Formula; Space group; Functional; Calculated electronic band gap [eV]; experimental value
Ga4Se3S; P3m1; HSE06@PBE; 1.6; -
geikielite (MgTiO3); R-3; hybrid DFT (HSE06); 5.2; band gap 3.7 eV (geikielite)